Calculated properties

With HSE06, we obtain for a Si atom (bonded to 4 O at 1.61 to 1.63 Å; 1.4 Å into the amorphous SiO2 from the interface) in a stack of nitrided SiO2 layer on (110)-oriented Si (remark: one small model of the interface) a ground-state IAO charge of Si of 1.80 e. Calculations on a Si atom (bonded to 2 O at 1.63 to 1.64 Å and 2 Si at 2.32 to 2.37 Å; 4.1 Å from the defect's centre; 0.6 Å into the Si from the Si/SiO2 interface at the channel's upper face) at interstitial H (charge -1; 2.2 Å into the amorphous SiO2 from the Si/SiO2 interface at the channel's upper face) in a stack of HfO2 on SiO2/Si(001) with HSE06 (remark: one small model of the interface; includes a wider rearrangement of the stack) yield a ground-state IAO charge of Si of 1.07 e. With HSE06, we obtain for a Si atom (bonded to 4 C at 1.88 to 1.91 Å; 4.7 Å from the defect's centre; 6.4 Å into the 4H-SiC from the interface at the C face (000-1) of 4H-SiC) at interstitial H (charge +1; 4.5 Å into the 4H-SiC from the interface at the Si face (0001) of 4H-SiC) in a stack of nitrided SiO2 layer on the basal faces of 4H-SiC (remark: one small model of the interface) a ground-state IAO charge of Si of 1.07 e. With HSE06, we obtain for a Si atom (bonded to 2 O at 1.63 to 1.64 Å, 1 N at 1.72 Å and 1 Si at 2.34 Å; 4.4 Å from the defect's centre; 0.9 Å into the amorphous Si4O5N2 from the interface) at interstitial H (charge -1; 1.4 Å into the Si from the interface) in a stack of Si4O5N2/Si(001) interface (remark: one small model of the interface) a ground-state IAO charge of Si of 1.28 e. Calculations on a Si atom (bonded to 4 O at 1.61 to 1.63 Å; 5.5 Å into the amorphous SiO2 from the interface) in a stack of SiO2-capped Si0.75Ge0.25(110) pseudomorphically strained to silicon with HSE06 (remark: one small model of the interface) yield a ground-state IAO charge of Si of 1.83 e.